First-principles data

Q: What does r2SCAN0 give for Ba3OS2 [P-3m1] (P-3m1 order with 17% unlike pairs)?
A: The theoretical E_g is 3.93 eV.

Task: estimate the GGA-PBEsol result for Au8In2SnPbSb4 [Cmmm].
Answer: theoretical E_g 0.00 eV

Task: estimate the GGA-PBEsol result for SrCoF6 [R-3m].
Answer: theoretical E_g 0.00 eV

Task: estimate the HSE result for Ca3Ga3Si2SbO14 [P321].
Answer: theoretical E_g 5.47 eV

Task: estimate the LC-ωPBE result for Bi2SO5 [P1] (at 5 GPa).
Answer: theoretical E_g 8.10 eV

Task: estimate the HSE result for MnNiS2 [P-4m2].
Answer: theoretical E_g 0.00 eV

Q: What does HSE give for SnO2 [I4/m]?
A: The theoretical E_g is 3.61 eV.
As measured, SnO2 (phase not stated) has a band gap of 3.5 eV (before swift heavy ion irradiation).

Q: What does r²SCAN give for PbTaNO2 [P4/mmm]?
A: The theoretical E_g is 0.72 eV.

Task: estimate the BLYP result for Au2InBi2 [P63/mmc] (at 2 GPa).
Answer: theoretical E_g 0.00 eV

Q: What does r²SCAN give for HfZrNi4 [F-43m]?
A: The theoretical E_g is 0.00 eV.

Q: What does GGA-PBEsol give for KNbO3 [P4mm] (+5.4% shear strain between [110] and [001])?
A: The theoretical E_g is 1.90 eV.

Task: estimate the r²SCAN result for delta-AuSn [P63/mmc] (-2% biaxial strain in the (0001) plane).
Answer: theoretical E_g 0.00 eV
When unstrained AuSn (B8_1, P63/mmc) is measured, the band gap is 0 eV (a metal, no gap).

Task: estimate the rev-vdW-DF2 result for PdNb2Se6 [C2/m] (-0.75% biaxial strain in the (100) plane).
Answer: theoretical E_g 0.00 eV

Task: estimate the HSE03 result for InNbO4 [P2/c].
Answer: theoretical E_g 4.53 eV

Q: What does LDA give for CoNi3Ge2Si2 [Amm2]?
A: The theoretical E_g is 0.00 eV.

Task: estimate the HSE06+D3 result for α-O [C2/m] (started as C2/c).
Answer: theoretical E_g 4.66 eV

Task: estimate the M06-2X result for 2H-ScCuO2 (+1.5% uniaxial strain along [0001], other dimensions held) (remark: doubtful: the step to a band edge, which was taken from another method's bands, may not hold here).
Answer: theoretical E_g 7.03 eV
When unstrained ScCuO2 (phase not stated) is measured, the band gap is 3.5 eV.

Task: estimate the WC result for Hf5TaVC3 [P3m1] (at 4.5 GPa).
Answer: theoretical E_g 0.00 eV

Q: What does MGGAC give for WAlSe4 [C2/m]?
A: The theoretical E_g is 0.00 eV.

Task: estimate the GGA-PBEsol result for Y2CoCuO6 [R-3] (remark: doubtful: the gap is so narrow that the bands may be crossed or inverted).
Answer: theoretical E_g 0.10 eV

Task: estimate the r2SCANh result for C7H5NO5 [P-1].
Answer: theoretical E_g 3.47 eV

Q: What does rev-vdW-DF2 give for NbGeC2 [P3m1] (-1% biaxial strain in the (0001) plane)?
A: The theoretical E_g is 0.00 eV.

Task: estimate the HSE12 result for La2YIn3S6 [C2/m].
Answer: theoretical E_g 2.16 eV

Task: estimate the r²SCAN result for W5S8 [C2/m].
Answer: theoretical E_g 0.00 eV